We ran harmonic transition-state theory on rev-vdW-DF2 on the conversion of adsorbed MoF6 and adsorbed SiI3 into adsorbed MoF5 and adsorbed SiFI3 on Si-terminated tetragonal MoSi2(112) (remark: this method missed its lab check on barriers; an adsorbate has partly split; only an estimate, as no saddle converged; further bonds break past the saddle) and found that its log₁₀(k_−1/s⁻¹), reverse step, per site with θ = 1 for each reacting adsorbate, T = 300 °C is -6.9. When the reaction SiH3OC(CH3)(CHC(CH3)(O))* → acac* + SiH3* on Ir(111) (acac: acetylacetonate) is calculated with harmonic transition-state theory on r²SCAN+rVV10//rev-vdW-DF2 (remark: the same calculation in rev-vdW-DF2 missed its lab check on barriers; the path may rise further; the barrier may be far too high, as the path may not begin at the reactant's lowest pose; it probably has a faster way to split; only an estimate, as no saddle converged; further bonds break past the saddle), the log₁₀(k_−1/s⁻¹), reverse step, per site with θ = 1 for each reacting adsorbate, T = 300 °C is -0.1 and the reactive sticking coefficient at 300 °C (log10) is 0.0. When *CHNH → *CH + *NH on the Si-terminated (10-12) facet of NbSi2 is calculated with harmonic transition-state theory on rev-vdW-DF2 (remark: this method missed its lab check on barriers; the surface itself rearranges), the log₁₀(k_−1/s⁻¹), reverse step, per site with θ = 1 for each reacting adsorbate, T = 300 °C is -2.6. We ran harmonic transition-state theory on optB88-vdW//rev-vdW-DF2 on Me-amd* + SiH* formation from SiHN(C(CH3)(NCH3))(CH3)* on (111)-oriented, Ni/Si-terminated NiSi (Me-amd: N,N'-dimethylacetamidinate) (remark: the same calculation in rev-vdW-DF2 missed its lab check on barriers; the saddle has no imaginary mode on a rigid slab) and found that its log₁₀(k_−1/s⁻¹), reverse step, per site with θ = 1 for each reacting adsorbate, T = 300 °C is 4.4. We ran harmonic transition-state theory on optB88-vdW//rev-vdW-DF2 on splitting of chemisorbed WOCl into adsorbed WCl and an oxygen adatom on Si-terminated WSi2(112) with the tetragonal structure (remark: the same calculation in rev-vdW-DF2 missed its lab check on barriers; the surface itself rearranges; a much lower path may exist) and found that its log₁₀(k_−1/s⁻¹), reverse step, per site with θ = 1 for each reacting adsorbate, T = 300 °C is 2.3. We ran harmonic transition-state theory on RPBE//rev-vdW-DF2 on the surface reaction Mo(HF)NF3(ads) → MoNF3(ads) + HF(ads) on Mo/N-terminated β-Mo2N(001) (remark: a lower minimum than the products' lies just after the saddle) and found that its log₁₀(k_−1/s⁻¹), reverse step, per site with θ = 1 for each reacting adsorbate, T = 300 °C is 12.0. We ran harmonic transition-state theory on optB88-vdW//rev-vdW-DF2 on the bond-breaking step SiH4* → SiH3* + H* on chlorine-precovered molybdenum (110), 8.9 Cl nm⁻² (slab area 1.12 × 10⁻¹⁴ cm² per cell) (remark: the same calculation in rev-vdW-DF2 missed its lab check on clean surfaces' barriers; the layer rearranges into a higher form than its reference, and a lower one may exist; the barrier may be far too high, as the top wasn't joined to the reactant; getting through the layer probably has a higher barrier; no saddle, as the path falls straight to the products) and found that its log₁₀(k_−1/s⁻¹), reverse step, per site with θ = 1 for each reacting adsorbate, T = 300 °C is 11.4 and its log10 of the unblocked reaction probability per gas-surface encounter at 300 °C (no blocking by the layer) is -7.0. We ran harmonic transition-state theory on RPBE//rev-vdW-DF2 on the surface step Ti(C2H5)(CH3)Cl2* + H* → Ti(CH3)Cl2* + C2H6* on γ-TiAl(110) terminated by Al (remark: may include the slab's own magnetism; a much lower path may exist) and found that its log₁₀(k_−1/s⁻¹), reverse step, per site with θ = 1 for each reacting adsorbate, T = 300 °C is -2.3. We ran harmonic transition-state theory on optB88-vdW//rev-vdW-DF2 on Al–amidinate bond cleavage on Al/Co-terminated CoAl(110) (Al(iPr-amd)I2* → AlI2* + iPr-amd*) (iPr-amd: N,N'-diisopropylacetamidinate) (remark: the same calculation in rev-vdW-DF2 missed its lab check on barriers; a bond is so stretched that an adsorbate may be little more than its pieces; only an estimate, as no saddle converged; further bonds break past the saddle) and found that its log₁₀(k_−1/s⁻¹), reverse step, per site with θ = 1 for each reacting adsorbate, T = 300 °C is -9.3. When the decomposition of adsorbed BH2N(C(CH3)(NCH3))(CH3) to adsorbed BHN(C(CH3)(NCH3))(CH3) and adsorbed H over Ru(10-15) is calculated with harmonic transition-state theory on r²SCAN+rVV10//rev-vdW-DF2 (remark: the same calculation in rev-vdW-DF2 missed its lab check on barriers; a bond is so stretched that an adsorbate may be little more than its pieces), the log₁₀(k_−1/s⁻¹), reverse step, per site with θ = 1 for each reacting adsorbate, T = 300 °C is 7.3. We ran harmonic transition-state theory on RPBE//rev-vdW-DF2 on CH3CH2CH2CH3(ads) → CH3CH2CH2CH2(ads) + H(ads) on Si-terminated CoSi2(111) and found that its log₁₀(k_−1/s⁻¹), reverse step, per site with θ = 1 for each reacting adsorbate, T = 300 °C is 0.6 and its reactive sticking coefficient at 300 °C (log10) is -17.9. We ran harmonic transition-state theory on r²SCAN+rVV10//rev-vdW-DF2 on detachment of acac from BH in BHOC(CH3)(CHC(CH3)(O))* on Rh(211), with both fragments remaining adsorbed (acac: acetylacetonate) (remark: the same calculation in rev-vdW-DF2 missed its lab check on barriers; the slab's lower magnetic state isn't used; further bonds break past the saddle) and found that its log₁₀(k_−1/s⁻¹), reverse step, per site with θ = 1 for each reacting adsorbate, T = 300 °C is 5.9. When the reaction TiF4* + H* → TiF3* + HF* on Si-terminated C49-TiSi2(021) (axes a < c < b) is calculated with harmonic transition-state theory on RPBE//rev-vdW-DF2 (remark: the surface itself rearranges; only an estimate, as no saddle converged), the log₁₀(k_−1/s⁻¹), reverse step, per site with θ = 1 for each reacting adsorbate, T = 300 °C is 7.1. When the reaction CuCl* → Cu* + Cl* on Al-terminated θ-CuAl2(001) precovered with 21.9 Cu per nm² (1.46 nm² cell) is calculated with harmonic transition-state theory on optB88-vdW//rev-vdW-DF2 (remark: the same calculation in rev-vdW-DF2 missed its lab check on clean surfaces' barriers; the surface itself rearranges; the layer rearranges into a lower form than its reference; the layer has a lower arrangement that the search missed; the layer is metastable; no saddle was found on the path; may be too fast, as any rise to the separated fragments isn't counted; a reactant or product has no intact minimum), the log₁₀(k_−1/s⁻¹), reverse step, per site with θ = 1 for each reacting adsorbate, T = 300 °C is 13.1. We ran harmonic transition-state theory on RPBE//rev-vdW-DF2 on Cl transfer from TiCpCl3* to Al(CH3)2Cl* to form TiCpCl2* and Al(CH3)2Cl2* on Al-terminated Al3Ti(110) (remark: only an estimate, as no saddle converged) and found that its log₁₀(k_−1/s⁻¹), reverse step, per site with θ = 1 for each reacting adsorbate, T = 300 °C is 2.4. We ran harmonic transition-state theory on optB88-vdW//rev-vdW-DF2 on the reaction SiCl* + H* → HCl* + Si* on Co/Si-terminated CoSi(100) precovered with 16.2 Si per nm² (slab area 1.17 × 10⁻¹⁴ cm² per cell) (remark: the same calculation in rev-vdW-DF2 missed its lab check on clean surfaces' barriers; the surface itself rearranges; the layer rearranges into a lower form than its reference; the barrier may be far too high, as the path may not begin at the reactant's lowest pose; the layer is metastable) and found that its log₁₀(k_−1/s⁻¹), reverse step, per site with θ = 1 for each reacting adsorbate, T = 300 °C is 2.8.